ordered MgTe0.25Se0.5S0.25 (space group P-4m2, no. 115)
functional: hybrid DFT (HSE06)
calculated band gap: 2.8 eV

Ni7UO2(BO4)2(BO3)2 (space group Pnnm, no. 58)
functional: r²SCAN+U
density: 5.89 g/cm³
energy above competing phases: -9 meV/atom

CuAu-I-type GaSb0.5As0.5(100) slab
functional: r²SCAN+rVV10
surface energy: 0.7 J/m2

Li3Cu8(012) slab (space group P-1, no. 2)
functional: DFT (r2SCAN)
work function: 3.9 eV

Zr6Mn7(100) slab (space group C2/m, no. 12)
functional: DFT (r2SCAN)
work function: 3.8 eV

HfNbO4 (space group I41md), interstitial He
functional: DFT (r2SCAN)
binding energy of one added He atom: -1.51 eV
volume that one added He atom takes up: 0.8 Å³
change of the cell's net moment with one He atom added: 0.00 μB

Mn2VO5 (space group Pnma, no. 62)
functional: hybrid DFT (HSE06)
remark: the magnetic order is undecided
largest atomic moment: 4.18 μB
magnetisation: 0.12 T
lead of parallel spins over the best other order: -28 meV per magnetic atom

Co8Ni3 (space group C2/m, no. 12), B in an interstitial position
functional: DFT (r2SCAN)
binding energy of one added B atom: -0.72 eV
volume that one added B atom takes up: 7.9 Å³
change of the cell's net moment with one B atom added: -1.24 μB

ordered BaZr0.25Ti0.75O3 (space group R3m, no. 160)
functional: hybrid DFT (HSE06)
energy of formation: -3.3 eV/atom

InZr3N2 (space group P-6m2, no. 187)
functional: DFT (r2SCAN)
energy of formation: -1.4 eV/atom

Cu2GaS3 (space group Cc)
functional: hybrid DFT (HSE06)
volume: 19 Å³/atom

BaIn4Se7 (space group Pmn2_1, no. 31)
functional: hybrid DFT (HSE06)
calculated least direct gap: 2.08 eV
calculated band gap with spin-orbit coupling: 2.02 eV

MgSnO3 (space group R3c, no. 161)
functional: hybrid DFT (HSE06)
energy of formation: -2.1 eV/atom

L21 MgNi2Sb(110) slab
functional: RPBE
adsorption energy of N by RPBE: 0.35 eV

ScAsS (space group Pnma, no. 62)
functional: DFT (r2SCAN)
volume: 20 Å³/atom

InGa3N4 (space group P-43m)
functional: hybrid DFT (HSE06)
volume: 12 Å³/atom

AgInGeS4 (space group I-4, no. 82)
functional: r²SCAN+rVV10
density: 4.40 g/cm³
energy above competing phases: -5 meV/atom
cohesive energy: 3.67 eV/atom

Cu2GaBSe4 (space group I-4, no. 82)
functional: HSE06 with spin-orbit coupling where it matters, averaged at 300 K, over all directions
mean hole mass in HSE06: 0.69 mₑ

NbPdTe5 (space group Pnma)
functional: r²SCAN+rVV10
energy of formation: -0.4 eV/atom

hexagonal Sb2Te(0001) slab
functional: r²SCAN+D4
surface energy: 0.2 J/m2

TiSnO4 (space group Cmmm, no. 65)
functional: r²SCAN+rVV10
energy of formation: -2.6 eV/atom

MnP-type PdSi (space group Pnma, no. 62), dilute Sb solute
functional: DFT (r2SCAN)
heat of solution of Sb: 1.06 eV
heat of solution of Sb at saturation: 1.06 eV
change of volume by one atom of Sb: 10.2 Å³

Ruddlesden–Popper Ba3Sn2O7
functional: hybrid DFT (HSE06)
calculated least direct gap: 3.87 eV

TaMo3Ga2C2 (space group P3m1)
functional: DFT (r2SCAN)
energy of formation: -0.2 eV/atom